Simulation summary

DFT (r2SCAN) run on amorphous In-Ga oxide (In:Ga = 1:1), O atom (bonded to 2 In and 1 Ga; 3.82 Å from the defect) at interstitial H (charge +1; as a hydroxyl; nearest metals Ga at 2.4 Å, In at 2.6 Å, In at 2.6 Å, In at 2.7 Å and In at 2.9 Å) (remark: such values missed their lab check; a learned potential made the glass) finished: C_Q(¹⁷O) = 3.75 MHz, quadrupolar asymmetry parameter η_Q = 0.67
DFT (r2SCAN) run on In-Ga-Zn oxide (amorphous, 2:1:1 metal atomic ratio), O atom (bonded to 1 In, 1 Ga and 2 Zn; 2.95 Å from the defect) at an O vacancy with one H 3.1 Å away (charge -1; as H on metal; the missing O was bonded to 1 Ga and 2 Zn; the metals nearest to the vacant site are Zn at 1.6 Å, Ga at 1.6 Å, Zn at 2.2 Å, Zn at 2.6 Å and In at 3.3 Å) (remark: such values missed their lab check; a learned potential made the glass; the structure isn't a minimum in HSE06; it may ionize in a larger cell; metals trap two of the electrons, and in HSE06 such forms are almost never as stable as charge +1) finished: C_Q(¹⁷O) = 2.64 MHz, quadrupolar asymmetry parameter η_Q = 0.62
DFT (r2SCAN) run on a-GaZnO (Ga:Zn = 1:2), O atom (bonded to 3 Ga; 2.83 Å from the defect) at interstitial H (charge -1; as H on metal; nearest metals Zn at 1.7 Å, Ga at 1.7 Å, Zn at 2.7 Å, Zn at 3.0 Å and Zn at 3.1 Å) (remark: such values missed their lab check; a learned potential made the glass; usually not the lowest form at this charge) finished: C_Q(¹⁷O) = 4.39 MHz, quadrupolar asymmetry parameter η_Q = 0.59
DFT (r2SCAN) run on amorphous form of In2O3, O atom (bonded to 5 In at 2.16 to 2.53 Å), defect-free, quenched sample 5 (remark: such values missed their lab check; a learned potential made the glass) finished: C_Q(¹⁷O) = -1.54 MHz, quadrupolar asymmetry parameter η_Q = 0.88
HSE06 on r2SCAN geometries run on amorphous form of Ga2O3, O atom (bonded to 3 Ga; 2.68 Å from the defect) (the higher in coupling of 2 such) at an O vacancy with one H 2.5 Å away (charge -1; as H on metal; the missing O was bonded to 3 Ga; the metals nearest to the vacant site are Ga at 1.1 Å, Ga at 1.6 Å, Ga at 2.5 Å, Ga at 3.1 Å and Ga at 3.4 Å) (remark: such values missed their lab check; a learned potential made the glass; metals trap two of the electrons) finished: C_Q(¹⁷O) = 5.44 MHz
HSE06 on r2SCAN geometries run on amorphous In-Zn oxide (In:Zn = 5:1), O atom (bonded to 4 In; 2.13 Å from the defect) at an O vacancy (charge +2; the missing O was bonded to 4 In; nearest metals In at 2.3 Å, In at 2.7 Å, In at 2.7 Å, In at 2.9 Å and In at 3.5 Å) (remark: such values missed their lab check; a learned potential made the glass; includes a lasting rearrangement of the glass) finished: C_Q(¹⁷O) = 2.63 MHz
LAK on r2SCAN geometries run on amorphous In-Ga oxide (In:Ga = 1:5), O atom (bonded to 1 In and 2 Ga; 3.59 Å from the defect) at interstitial H (charge -1; as a hydroxyl; nearest metals Ga at 2.2 Å, Ga at 2.3 Å, In at 2.7 Å, Ga at 3.3 Å and Ga at 3.6 Å) (remark: such values missed their lab check; a learned potential made the glass; the structure isn't a minimum in HSE06; it may ionize in a larger cell; metals trap two of the electrons, and in HSE06 such forms are almost never as stable as charge +1) finished: C_Q(¹⁷O) = 4.93 MHz
HSE06 on r2SCAN geometries run on amorphous InGaZnO4 of low density (4.75 g/cm³), O atom (bonded to 2 In, 1 Ga and 1 Zn; 3.48 Å from the defect) at interstitial H (charge +1; as a hydroxyl; nearest metals Ga at 2.4 Å, Zn at 2.6 Å, In at 2.7 Å, Ga at 3.2 Å and Zn at 3.3 Å) (remark: such values missed their lab check; a learned potential made the glass; includes a lasting rearrangement of the glass) finished: C_Q(¹⁷O) = -2.39 MHz
HSE06 on r2SCAN geometries run on a-InGaO (In:Ga = 2:1), O atom (bonded to 3 In at 2.05 to 2.09 Å), defect-free, quenched sample 3 (remark: such values missed their lab check; a learned potential made the glass) finished: C_Q(¹⁷O) = 5.82 MHz
LAK on r2SCAN geometries run on In-Ga-Zn oxide (amorphous, 2:1:3 metal atomic ratio), O atom (bonded to 2 In and 1 Ga; 2.83 Å from the defect) at an O vacancy holding one H (charge -1; as H on metal; the missing O was bonded to 2 In and 2 Zn; nearest metals In at 1.4 Å, In at 2.3 Å, Zn at 2.4 Å, Zn at 3.1 Å and Zn at 3.1 Å) (remark: such values missed their lab check; a learned potential made the glass; it may ionize in a larger cell; metals trap two of the electrons, and in HSE06 such forms are almost never as stable as charge +1) finished: C_Q(¹⁷O) = 4.07 MHz
LAK on r2SCAN geometries run on In-Ga-Zn oxide (amorphous, 1:2:1 metal atomic ratio), O atom (bonded to 1 In and 2 Ga; 2.58 Å from the defect) at an O vacancy with one H 2.3 Å away (charge -1; as H on metal; the missing O was bonded to 1 In, 2 Ga and 1 Zn; the metals nearest to the vacant site are Ga at 1.6 Å, In at 1.7 Å, Ga at 2.5 Å, Zn at 2.6 Å and In at 3.7 Å) (remark: such values missed their lab check; a learned potential made the glass; metals trap two of the electrons, and in HSE06 such forms are almost never as stable as charge +1) finished: C_Q(¹⁷O) = 5.28 MHz
DFT (r2SCAN) run on amorphous Ga-Zn oxide (Ga:Zn = 1:5), O atom (bonded to 4 Zn; 2.93 Å from the defect) at interstitial H (charge -1; as a hydroxyl; nearest metals Zn at 2.4 Å, Zn at 2.5 Å, Zn at 2.5 Å, Zn at 2.8 Å and Zn at 3.1 Å) (remark: such values missed their lab check; a learned potential made the glass; it may ionize in a larger cell; metals trap two of the electrons, and in HSE06 such forms are almost never as stable as charge +1) finished: C_Q(¹⁷O) = 2.21 MHz, quadrupolar asymmetry parameter η_Q = 0.68
HSE06 on r2SCAN geometries run on amorphous In-Ga-Zn oxide (In:Ga:Zn = 3:2:1), O atom (bonded to 3 In and 1 Zn at 2.07 to 2.29 Å), defect-free, quenched sample 6 (remark: such values missed their lab check; a learned potential made the glass) finished: C_Q(¹⁷O) = 2.19 MHz
DFT (r2SCAN) run on a-GaZnO (Ga:Zn = 5:1), O atom (bonded to 3 Ga at 1.84 to 2.01 Å) (the lower in coupling of 2 such), defect-free, quenched sample 8 (remark: such values missed their lab check; a learned potential made the glass) finished: C_Q(¹⁷O) = 3.67 MHz, quadrupolar asymmetry parameter η_Q = 0.61
LAK on r2SCAN geometries run on amorphous In-Ga-Zn oxide (In:Ga:Zn = 5:1:6), O atom (bonded to 1 Ga and 3 Zn; 3.11 Å from the defect) at interstitial H (charge +1; as a hydroxyl; nearest metals Ga at 2.4 Å, In at 2.6 Å, Zn at 2.9 Å, In at 3.1 Å and In at 3.2 Å) (remark: such values missed their lab check; a learned potential made the glass) finished: C_Q(¹⁷O) = 1.78 MHz
LAK on r2SCAN geometries run on amorphous In-Ga-Zn oxide (In:Ga:Zn = 1:3:6), O atom (neighbours Ga at 1.87 Å (which has 4 O), Ga at 1.88 Å (4 O), Zn at 2.00 Å (4 O); 3.69 Å from the defect) at interstitial H (charge -1; as H on metal; nearest metals Zn at 1.7 Å, Ga at 1.9 Å, Ga at 2.8 Å, In at 2.8 Å and Zn at 2.9 Å) (remark: such values missed their lab check; a learned potential made the glass; usually not the lowest form at this charge) finished: C_Q(¹⁷O) = 4.71 MHz, quadrupolar asymmetry parameter η_Q = 0.53